[HISS] Ga₂Al₃PAs₄(112̄0) surface (R3m, no. 160), slab thickness = 4.0 Å: calculated band gap = 2.82 eV
[GGA-PBEsol] Co₂AgAl₄(112̄0) surface (R3m, no. 160), slab thickness = 5.6 Å: D(E) averaged from about 0.2 eV below to about 0.2 eV above E_F = 0.797 states/eV per atom, spin polarization near the Fermi level = -38.30 %, maximum site-projected spin moment = 1.497 μB
[r²SCAN] Ba₂GaSe(001) surface (Cmcm, no. 63), slab thickness = 9.1 Å: work function = 2.10 eV
[r²SCAN] CrRh₂Ni₅ (Pbam, no. 55), V_{Ni}[0] defect (site 1 of 3), supercell of 32 atoms: D(E) averaged from about 0.4 eV below to about 0.4 eV above E_F = 1.300 states/eV per atom, spin polarization near the Fermi level = -4.92 %, maximum site-projected spin moment = 2.190 μB
[MACE-MPA-0 (machine-learned potential)] CrAl₃ (I4/mmm, no. 139), Mn_{Cr} defect, substitution level 1/8: ΔE_sub = -0.35 eV
[r²SCAN] Y2AgNi3Ge4 (C222), Zn substituting for Ge (site 2 of 3), 1 in 12 (remark: doubtful: it includes the strain energy of another functional's geometry): ΔE_sub = 0.34 eV
[HSE] WPt₂(001) surface (Cmcm, no. 63), slab thickness = 4.5 Å: D(E) averaged from about 0.2 eV below to about 0.2 eV above E_F = 0.627 states/eV per atom
[r²SCAN] ZrCuGe(001) surface (Pnma, no. 62), slab thickness = 7.3 Å: mean nearest-neighbour (NN) spacing = 2.573 Å, vertical distance between the film's topmost and bottommost nuclei = 6.225 Å, minimum nearest-neighbour distance = 2.461 Å
[r²SCAN] Ba2CoB2O6 (C2/m), (010) surface, 7.9 Å film (remark: not the ground state): EA = 2.71 eV
[GGA-PBEsol] Pb₄S₂SeTe(101̄0) surface (R3̄m, no. 166), slab thickness = 3.7 Å: E_vac − E_VBM = 4.43 eV
[GGA-PBEsol] Ba₂SeTe(110) surface (P4/mmm, no. 123), slab thickness = 13.5 Å: EA = 2.74 eV
[MS1] Ir₃InAl₂(110) surface (P4/mmm, no. 123), slab thickness = 6.3 Å: work function = 4.94 eV
[r2SCAN+rVV10] TiNiAl2 (Cmcm): ΔE_f = -0.54 eV atom⁻¹
[PET-MAD-S 1.6 (machine-learned potential)] PtAuSn4 (P4/mmm): frequency of the lowest Γ-point optical mode (negative values denote imaginary frequencies) = 59.27 cm-1
[HSE06@PBE] Cd₂SeS (P4̄m2, no. 115): calculated band gap = 1.65 eV
[GGA-PBEsol] NiV₂S₄ (P1̄, no. 2), Cd_{V} defect, substitution level 1/10: D(E) averaged from about 0.4 eV below to about 0.4 eV above E_F = 0.683 states/eV per atom
[r²SCAN] CaMg₂Au₂ (I4/mmm, no. 139), Cd_{Ca} defect, substitution level 1/5: D(E) averaged from about 0.4 eV below to about 0.4 eV above E_F = 0.378 states/eV per atom
[PBEsol+DMFT] BaTi₂AlO₆ (Cm, no. 8), Fᵢ[0] defect, supercell of 30 atoms: largest lasting magnetic moment of any d shell in the paramagnetic regime = 0.973 μB, largest instantaneous d-shell magnetic moment = 1.388 μB
[WC] Mg₂Zn₃S₃Te₂(112̄0) surface (R3m, no. 160), slab thickness = 6.1 Å: calculated minimum direct band gap = 2.517 eV
[BLYP] YTi₂Al₄(100) surface (I4/mmm, no. 139), slab thickness = 6.8 Å: D(E) averaged from about 0.2 eV below to about 0.2 eV above E_F = 1.199 states/eV per atom
[GGA-PBEsol] MgZnSn₂As₄ (I4̄, no. 82), In_{Mg} defect, substitution level 1/5 (remark: doubtful): ΔE_sub = 0.94 eV
[r²SCAN] SrSnO3 (R-3c), (11-20) surface, 11.5 Å film: EA = 4.53 eV
[GGA-PBEsol] Ni₂Zr₃Ge₄ (C2/m, no. 12): D(E) averaged from about 0.4 eV below to about 0.4 eV above E_F = 0.498 states/eV per atom
[r2SCAN+SOC] TiAu8 (I4/mmm), Pd substituting for Au (next to 11 Au and 1 Ti), 1 in 24: D(E) averaged from about 0.4 eV below to about 0.4 eV above E_F = 0.661 states/eV per atom